Relaxed structures from a DFT study of As on Ge's site at the perfect screw dislocation in Ge (Fd-3m)

They can include metastable forms and reference structures, such as a clean host or a free molecule. Learned potentials proposed many of the starting structures, and made any amorphous part.

The defect in the dipole's cell (AsGe575, charge +1), relaxed in r2SCAN:
576
Lattice="21.2816 -19.7002 2.0054 20.7081 19.7002 -2.014 0 0 16.0607" pbc="T T T"
Ge 30.173 10.252 -1.004
Ge 27.84 9.479 -0.775
Ge 13.866 6.905 -0.66
Ge 13.872 9.364 -0.726
Ge 25.523 6.195 -0.563
Ge 16.189 10.205 -0.584
Ge 23.176 10.285 -0.567
Ge 25.488 13.589 -0.606
Ge 18.554 6.139 -0.489
Ge 20.869 6.983 -0.478
Ge 20.859 9.443 -0.523
Ge 16.19 12.666 -0.548
Ge 23.168 12.747 -0.514
Ge 18.505 13.506 -0.472
Ge 18.587 3.682 -0.342
Ge 18.48 15.964 -0.334
Ge 20.785 16.821 -0.312
Ge 20.718 19.277 -0.054
Ge 14.19 -0.473 0.049
Ge 16.447 0.382 -0.032
Ge 40.814 0.406 0.005
Ge 5.838 0.471 0.085
Ge 30.08 0.571 0.335
Ge 25.747 -3.664 0.411
Ge 14.115 -2.937 0.374
Ge 5.714 2.92 0.374
Ge 36.076 3.619 0.401
Ge 33.746 2.771 0.531
Ge 28.067 -2.82 0.565
Ge 8.047 3.67 0.63
Ge 11.826 -6.295 0.747
Ge 11.836 -3.875 0.668
Ge 8.045 6.15 0.732
Ge 30.461 -6.969 0.871
Ge 31.351 6.972 0.878
Ge 10.359 9.42 1.009
Ge 31.359 9.433 0.951
Ge 9.473 -6.987 1.084
Ge 10.36 6.952 1.09
Ge 32.772 -6.159 1.224
Ge 28.999 6.274 1.21
Ge 12.694 10.196 1.232
Ge 28.986 3.85 1.291
Ge 26.678 10.288 1.285
Ge 26.675 12.757 1.347
Ge 32.781 -3.673 1.35
Ge 7.064 -2.775 1.44
Ge 12.753 2.8 1.405
Ge 15.051 6.109 1.397
Ge 17.363 9.402 1.441
Ge 24.351 9.471 1.422
Ge 15.015 13.481 1.447
Ge 22.042 6.169 1.537
Ge 17.371 6.943 1.492
Ge 24.357 7.012 1.456
Ge 19.68 10.243 1.484
Ge 19.671 12.701 1.53
Ge 21.984 13.545 1.519
Ge 4.75 -3.643 1.564
Ge 35.118 -2.942 1.596
Ge 26.706 2.919 1.587
Ge 15.07 3.647 1.55
Ge 10.754 -0.567 1.674
Ge 19.761 2.859 1.701
Ge 22.067 3.709 1.676
Ge 21.951 16.002 1.665
Ge 34.987 -0.5 1.906
Ge 26.648 0.456 1.909
Ge 17.541 -0.451 2.036
Ge 24.384 -0.398 1.99
Ge 2.292 0.439 1.989
Ge 12.97 0.371 1.964
Ge 19.842 0.405 1.981
Ge 37.305 0.378 1.986
Ge 6.973 -0.341 2.116
Ge 20.042 -16.839 2.276
Ge 22.347 -15.984 2.298
Ge 22.234 -3.699 2.303
Ge 17.594 -2.909 2.278
Ge 24.54 -2.844 2.348
Ge 22.321 -13.525 2.434
Ge 19.953 -7.001 2.439
Ge 22.268 -6.157 2.45
Ge 15.287 -3.754 2.383
Ge 37.258 2.824 2.36
Ge 4.544 3.74 2.388
Ge 17.656 -12.767 2.477
Ge 24.636 -12.685 2.511
Ge 17.646 -10.304 2.529
Ge 24.632 -10.224 2.545
Ge 19.965 -9.461 2.485
Ge 15.3 -6.211 2.523
Ge 15.333 -13.609 2.569
Ge 26.953 -6.924 2.622
Ge 10.625 -2.892 2.614
Ge 12.985 -9.496 2.736
Ge 26.95 -9.382 2.686
Ge 12.988 -7.045 2.742
Ge 29.309 -3.658 2.7
Ge 32.543 3.644 2.673
Ge 29.292 -6.131 2.816
Ge 9.2 3.007 2.764
Ge 32.546 6.115 2.805
Ge 9.102 0.597 3.048
Ge 30.101 0.593 2.983
Ge 30.175 10.266 3.017
Ge 33.981 -7.047 3.232
Ge 8.299 -6.131 3.163
Ge 30.194 3.007 3.219
Ge 11.548 6.115 3.169
Ge 8.315 -3.656 3.283
Ge 11.552 3.643 3.315
Ge 27.845 7.016 3.283
Ge 13.864 9.401 3.294
Ge 27.846 9.478 3.27
Ge 31.615 -2.891 3.376
Ge 13.871 6.934 3.362
Ge 16.19 10.213 3.432
Ge 23.173 10.276 3.446
Ge 25.484 13.576 3.395
Ge 18.546 6.132 3.524
Ge 25.523 6.2 3.46
Ge 20.863 6.976 3.532
Ge 20.855 9.435 3.489
Ge 16.183 12.671 3.466
Ge 23.166 12.737 3.497
Ge 18.498 13.515 3.546
Ge 36.289 -3.762 3.6
Ge 3.546 -2.838 3.632
Ge 16.263 2.82 3.617
Ge 25.54 3.743 3.59
Ge 38.594 -2.913 3.697
Ge 23.236 2.893 3.707
Ge 18.575 3.672 3.668
Ge 18.474 15.974 3.686
Ge 20.779 16.826 3.709
Ge 38.536 -0.456 3.94
Ge 27.963 -0.35 3.874
Ge 3.378 -0.394 3.986
Ge 21.007 -0.421 4.019
Ge 16.309 0.374 3.989
Ge 23.292 0.439 3.986
Ge 33.967 0.373 4.029
Ge 40.837 0.403 3.99
Ge 20.693 19.279 3.99
Ge 13.99 -0.488 4.099
Ge 5.636 0.458 4.068
Ge 23.522 -16.808 4.277
Ge 18.864 -16.026 4.319
Ge 18.762 -3.73 4.303
Ge 21.068 -2.876 4.278
Ge 31.759 -0.575 4.33
Ge 18.789 -6.189 4.44
Ge 25.738 -3.645 4.423
Ge 14.112 -2.937 4.388
Ge 5.712 2.921 4.392
Ge 36.07 3.648 4.432
Ge 18.833 -13.566 4.463
Ge 25.807 -13.503 4.521
Ge 21.15 -12.72 4.452
Ge 21.139 -10.26 4.495
Ge 23.459 -9.418 4.537
Ge 16.474 -7.028 4.518
Ge 23.45 -6.956 4.484
Ge 28.054 -2.784 4.544
Ge 14.167 -12.787 4.627
Ge 16.479 -9.488 4.553
Ge 25.77 -6.112 4.582
Ge 11.779 -3.687 4.644
Ge 33.753 2.803 4.578
Ge 28.128 -12.689 4.696
Ge 14.164 -10.33 4.693
Ge 28.128 -10.232 4.709
Ge 11.781 -6.166 4.749
Ge 7.991 3.858 4.686
Ge 8 6.278 4.764
Ge 30.465 -6.99 4.892
Ge 31.357 6.954 4.883
Ge 30.457 -9.451 4.965
Ge 10.364 9.425 5.026
Ge 31.357 9.421 4.961
Ge 9.467 -6.967 5.11
Ge 10.355 6.965 5.1
Ge 32.82 -6.303 5.229
Ge 29.042 6.155 5.242
Ge 32.836 -3.884 5.309
Ge 29.038 3.676 5.349
Ge 12.693 10.205 5.281
Ge 26.66 10.313 5.297
Ge 7.075 -2.817 5.42
Ge 15.049 6.094 5.41
Ge 24.345 9.471 5.438
Ge 26.659 12.769 5.366
Ge 12.763 2.761 5.452
Ge 22.034 6.172 5.55
Ge 17.37 6.937 5.508
Ge 24.348 7.011 5.472
Ge 17.363 9.399 5.455
Ge 19.683 10.241 5.497
Ge 19.675 12.702 5.541
Ge 15.017 13.48 5.472
Ge 21.991 13.549 5.531
Ge 4.756 -3.663 5.564
Ge 35.112 -2.941 5.606
Ge 26.707 2.922 5.605
Ge 15.079 3.626 5.569
Ge 9.071 0.55 5.69
Ge 19.753 2.86 5.711
Ge 22.058 3.714 5.687
Ge 21.963 16.009 5.676
Ge 35.193 -0.48 5.935
Ge 26.823 0.474 5.895
Ge 17.536 -0.455 6
Ge 6.855 -0.389 5.981
Ge 24.507 -0.391 6.003
Ge 19.82 0.405 5.968
Ge 37.448 0.378 6.011
Ge 12.854 0.326 6.128
Ge 2.287 0.436 6.057
Ge 20.047 -16.844 6.286
Ge 22.353 -15.994 6.308
Ge 22.243 -3.69 6.322
Ge 17.586 -2.909 6.283
Ge 22.326 -13.534 6.447
Ge 15.281 -3.759 6.401
Ge 24.554 -2.837 6.373
Ge 37.281 2.822 6.363
Ge 4.54 3.739 6.401
Ge 17.66 -12.753 6.496
Ge 24.641 -12.692 6.526
Ge 17.65 -10.293 6.546
Ge 19.968 -9.453 6.503
Ge 19.958 -6.994 6.459
Ge 15.3 -6.217 6.53
Ge 22.274 -6.149 6.467
Ge 15.341 -13.592 6.598
Ge 24.63 -10.234 6.559
Ge 26.946 -6.955 6.628
Ge 9.201 2.874 6.631
Ge 12.979 -9.495 6.72
Ge 26.956 -9.421 6.693
Ge 12.979 -7.035 6.705
Ge 29.268 -3.669 6.677
Ge 32.509 3.643 6.711
Ge 29.27 -6.139 6.821
Ge 10.627 -3.02 6.777
Ge 32.526 6.118 6.83
Ge 31.723 -0.62 6.957
Ge 30.173 10.253 7.026
Ge 10.725 -0.611 7.063
Ge 8.278 -6.126 7.188
Ge 31.62 -3.032 7.227
Ge 11.528 6.109 7.178
Ge 27.834 7.031 7.249
Ge 33.98 -7.039 7.297
Ge 8.276 -3.657 7.332
Ge 11.512 3.635 7.299
Ge 13.871 9.364 7.308
Ge 27.839 9.481 7.255
Ge 30.199 2.885 7.374
Ge 13.866 6.905 7.372
Ge 16.19 10.205 7.448
Ge 25.489 13.588 7.423
Ge 18.554 6.139 7.541
Ge 25.522 6.196 7.468
Ge 20.858 9.443 7.507
Ge 23.176 10.285 7.463
Ge 16.19 12.665 7.482
Ge 23.168 12.747 7.516
Ge 36.285 -3.763 7.604
Ge 3.568 -2.842 7.638
Ge 16.281 2.828 7.643
Ge 25.533 3.739 7.609
Ge 20.869 6.983 7.552
Ge 18.504 13.506 7.56
Ge 38.587 -2.911 7.723
Ge 23.226 2.894 7.713
Ge 18.587 3.682 7.688
Ge 18.48 15.965 7.697
Ge 20.785 16.822 7.72
Ge 33.85 0.327 7.88
Ge 38.535 -0.459 8.006
Ge 3.518 -0.393 8.009
Ge 20.978 -0.421 8.009
Ge 27.839 -0.393 8.026
Ge 16.448 0.382 7.997
Ge 23.278 0.437 7.955
Ge 40.816 0.406 8.037
Ge 20.718 19.277 7.979
Ge 14.19 -0.472 8.079
Ge 5.837 0.471 8.116
Ge 23.515 -16.806 8.304
Ge 18.876 -16.019 8.33
Ge 18.753 -3.725 8.314
Ge 21.059 -2.874 8.289
Ge 30.055 0.556 8.292
Ge 25.745 -3.667 8.439
Ge 14.115 -2.937 8.404
Ge 5.714 2.92 8.405
Ge 36.076 3.628 8.43
Ge 18.841 -13.562 8.474
Ge 25.808 -13.502 8.546
Ge 21.155 -12.719 8.463
Ge 21.142 -10.261 8.508
Ge 16.465 -7.028 8.535
Ge 23.448 -6.962 8.499
Ge 18.78 -6.185 8.455
Ge 14.15 -12.772 8.645
Ge 16.474 -9.487 8.57
Ge 23.459 -9.421 8.55
Ge 25.768 -6.129 8.592
Ge 28.062 -2.82 8.581
Ge 33.762 2.762 8.554
Ge 14.147 -10.304 8.707
Ge 11.836 -3.874 8.698
Ge 8.047 3.67 8.661
Ge 28.122 -12.668 8.763
Ge 28.123 -10.214 8.755
Ge 11.826 -6.294 8.777
Ge 8.045 6.15 8.764
Ge 30.46 -6.978 8.898
Ge 31.351 6.974 8.908
Ge 30.46 -9.445 8.981
Ge 10.359 9.419 9.041
Ge 31.36 9.435 8.982
Ge 9.473 -6.986 9.114
Ge 10.36 6.952 9.122
Ge 28.998 6.282 9.243
Ge 32.777 -6.186 9.255
Ge 32.79 -3.713 9.34
Ge 28.985 3.862 9.321
Ge 12.695 10.195 9.27
Ge 26.678 10.288 9.316
Ge 12.753 2.8 9.435
Ge 15.051 6.109 9.429
Ge 26.676 12.757 9.378
Ge 7.064 -2.775 9.47
Ge 17.371 6.942 9.522
Ge 24.357 7.012 9.487
Ge 17.364 9.402 9.472
Ge 24.351 9.472 9.453
Ge 19.681 10.243 9.515
Ge 15.015 13.479 9.478
Ge 21.984 13.545 9.55
Ge 4.751 -3.643 9.594
Ge 35.113 -2.944 9.619
Ge 26.707 2.923 9.617
Ge 15.071 3.647 9.581
Ge 22.042 6.169 9.567
Ge 19.671 12.701 9.561
Ge 10.754 -0.567 9.704
Ge 19.761 2.859 9.732
Ge 22.067 3.709 9.708
Ge 21.952 16.002 9.695
Ge 34.995 -0.495 9.898
Ge 26.627 0.459 9.941
Ge 24.37 -0.398 10.023
Ge 2.292 0.439 10.021
Ge 12.971 0.371 9.994
Ge 19.842 0.405 10.013
Ge 37.31 0.38 10.017
Ge 17.541 -0.451 10.067
Ge 6.973 -0.341 10.146
Ge 20.042 -16.839 10.306
Ge 22.347 -15.984 10.329
Ge 22.232 -3.699 10.333
Ge 17.594 -2.908 10.309
Ge 15.286 -3.753 10.414
Ge 24.537 -2.844 10.375
Ge 37.26 2.828 10.385
Ge 4.545 3.741 10.419
Ge 22.321 -13.525 10.465
Ge 17.658 -12.763 10.507
Ge 24.635 -12.686 10.542
Ge 19.966 -9.459 10.515
Ge 19.953 -7 10.47
Ge 22.267 -6.156 10.48
Ge 15.338 -13.604 10.599
Ge 17.648 -10.301 10.559
Ge 24.631 -10.225 10.575
Ge 26.95 -6.926 10.649
Ge 15.301 -6.21 10.554
Ge 10.625 -2.892 10.645
Ge 26.948 -9.384 10.716
Ge 29.299 -3.665 10.714
Ge 32.546 3.645 10.685
Ge 12.986 -9.495 10.766
Ge 12.988 -7.044 10.772
Ge 29.289 -6.137 10.841
Ge 9.2 3.007 10.795
Ge 32.546 6.114 10.833
Ge 30.074 0.602 10.928
Ge 30.175 10.267 11.047
Ge 9.102 0.597 11.078
Ge 8.3 -6.13 11.193
Ge 30.198 3.007 11.24
Ge 11.549 6.114 11.2
Ge 33.981 -7.05 11.269
Ge 8.315 -3.655 11.314
Ge 11.552 3.643 11.346
Ge 27.845 7.018 11.317
Ge 13.865 9.4 11.329
Ge 27.846 9.479 11.303
Ge 31.618 -2.936 11.365
Ge 13.872 6.933 11.394
Ge 25.485 13.576 11.426
Ge 25.523 6.202 11.492
Ge 20.856 9.435 11.519
Ge 16.191 10.213 11.464
Ge 23.173 10.276 11.476
Ge 16.184 12.672 11.498
Ge 23.167 12.736 11.528
Ge 36.289 -3.763 11.619
Ge 16.263 2.819 11.648
Ge 25.54 3.744 11.62
Ge 18.547 6.131 11.554
Ge 20.863 6.976 11.563
Ge 18.498 13.515 11.576
Ge 38.594 -2.913 11.727
Ge 3.546 -2.838 11.663
Ge 23.236 2.894 11.738
Ge 18.575 3.671 11.699
Ge 18.474 15.974 11.716
Ge 20.779 16.826 11.74
Ge 27.964 -0.345 11.89
Ge 38.534 -0.455 11.971
Ge 3.379 -0.394 12.017
Ge 16.309 0.373 12.02
Ge 23.289 0.44 12.022
Ge 33.993 0.392 12.039
Ge 40.836 0.404 12.024
Ge 20.695 19.28 12.021
Ge 13.99 -0.488 12.129
Ge 21.005 -0.42 12.053
Ge 5.637 0.459 12.098
Ge 31.788 -0.593 12.175
Ge 23.522 -16.807 12.308
Ge 18.866 -16.025 12.349
Ge 18.763 -3.729 12.334
Ge 21.069 -2.875 12.309
Ge 25.737 -3.642 12.449
Ge 14.112 -2.937 12.419
Ge 5.712 2.922 12.422
Ge 18.834 -13.564 12.493
Ge 21.151 -12.719 12.483
Ge 21.14 -10.258 12.526
Ge 16.475 -7.027 12.549
Ge 23.451 -6.954 12.514
Ge 18.789 -6.188 12.471
Ge 36.074 3.651 12.458
Ge 25.807 -13.502 12.552
Ge 16.48 -9.487 12.583
Ge 23.46 -9.416 12.567
Ge 25.771 -6.109 12.61
Ge 28.053 -2.777 12.559
Ge 33.752 2.816 12.599
Ge 14.167 -12.785 12.655
Ge 28.129 -12.687 12.727
Ge 14.165 -10.329 12.723
Ge 28.128 -10.229 12.74
Ge 11.779 -3.687 12.675
Ge 7.991 3.86 12.717
Ge 11.781 -6.166 12.779
Ge 8.001 6.28 12.794
Ge 30.464 -6.987 12.921
Ge 31.357 6.953 12.91
Ge 30.457 -9.448 12.996
Ge 31.357 9.42 12.991
Ge 9.467 -6.967 13.141
Ge 10.356 6.967 13.13
Ge 10.364 9.428 13.056
Ge 32.816 -6.294 13.265
Ge 32.833 -3.866 13.335
Ge 29.045 6.149 13.273
Ge 12.691 10.212 13.312
Ge 26.66 10.313 13.33
Ge 29.044 3.667 13.372
Ge 15.05 6.092 13.441
Ge 26.659 12.769 13.398
Ge 7.075 -2.817 13.451
Ge 12.764 2.761 13.482
Ge 17.37 6.936 13.538
Ge 24.348 7.011 13.503
Ge 17.364 9.399 13.485
Ge 24.345 9.471 13.47
Ge 19.683 10.241 13.528
Ge 15.017 13.482 13.503
Ge 4.757 -3.663 13.595
Ge 35.117 -2.95 13.63
Ge 26.711 2.921 13.634
Ge 15.08 3.624 13.6
Ge 22.034 6.172 13.581
Ge 19.676 12.701 13.571
Ge 21.992 13.548 13.561
Ge 9.071 0.55 13.72
Ge 19.753 2.86 13.743
Ge 22.059 3.714 13.718
Ge 21.963 16.009 13.705
Ge 35.188 -0.492 13.947
Ge 26.839 0.473 13.923
Ge 17.535 -0.455 14.032
Ge 6.856 -0.389 14.011
Ge 24.517 -0.39 14.035
Ge 19.819 0.405 14.001
Ge 37.444 0.379 14.045
Ge 2.288 0.437 14.088
Ge 12.854 0.326 14.159
Ge 20.048 -16.842 14.316
Ge 22.355 -15.992 14.339
Ge 17.586 -2.909 14.315
Ge 15.282 -3.759 14.432
Ge 22.246 -3.688 14.353
Ge 24.558 -2.836 14.404
Ge 37.28 2.823 14.391
Ge 4.542 3.741 14.432
Ge 22.328 -13.532 14.478
Ge 17.661 -12.752 14.526
Ge 19.969 -9.452 14.534
Ge 19.959 -6.992 14.489
Ge 22.276 -6.148 14.498
Ge 15.341 -13.589 14.626
Ge 24.644 -12.688 14.557
Ge 17.651 -10.292 14.577
Ge 24.634 -10.228 14.59
Ge 15.3 -6.217 14.561
Ge 12.979 -9.495 14.75
Ge 26.961 -9.412 14.723
Ge 12.978 -7.035 14.736
Ge 26.952 -6.943 14.658
Ge 29.257 -3.647 14.703
Ge 9.201 2.874 14.661
Ge 32.515 3.648 14.735
Ge 10.627 -3.02 14.808
Ge 29.28 -6.125 14.852
Ge 32.527 6.123 14.859
As 31.727 -0.583 14.965
Ge 10.725 -0.611 15.093
Ge 8.278 -6.126 15.219
Ge 11.528 6.109 15.207
Ge 33.977 -7.029 15.333
Ge 31.617 -3.021 15.267
Ge 11.512 3.635 15.329
Ge 27.835 7.027 15.279
Ge 8.276 -3.657 15.363
Ge 30.213 2.882 15.401
Ge 36.283 -3.761 15.639
Ge 25.535 3.737 15.638
Ge 3.568 -2.842 15.668
Ge 16.281 2.828 15.674
Ge 23.228 2.893 15.743
Ge 38.587 -2.911 15.753
Ge 33.886 0.333 15.915
Ge 38.532 -0.459 16.039
Ge 3.52 -0.393 16.039
Ge 20.982 -0.421 16.04
Ge 23.284 0.436 15.986
Ge 27.87 -0.396 16.053
Ge 23.516 -16.805 16.334
Ge 18.755 -3.725 16.345
Ge 21.061 -2.874 16.32
Ge 18.877 -16.02 16.36
Ge 18.841 -13.562 16.504
Ge 21.155 -12.719 16.494
Ge 21.143 -10.261 16.538
Ge 23.451 -6.96 16.53
Ge 18.781 -6.185 16.485
Ge 25.81 -13.5 16.576
Ge 16.474 -9.487 16.6
Ge 23.461 -9.419 16.581
Ge 16.465 -7.028 16.566
Ge 25.772 -6.125 16.625
Ge 14.152 -12.771 16.675
Ge 14.147 -10.303 16.737
Ge 28.123 -12.664 16.793
Ge 28.125 -10.21 16.786
Ge 30.462 -9.438 17.011
